Crystal	Method	Remark	Allen-Feldman thermal conductivity (600 K) [W/(m K)]
amorphous Si₀.₇₃₈C₀.₂₆₂:H (39 at.% H, ρ = 2.186 g/cm³)	r²SCAN+rVV10	a learned potential made the glass; the alloy has partly unmixed; this method failed its lab check; its conductivities tend to be low	0.635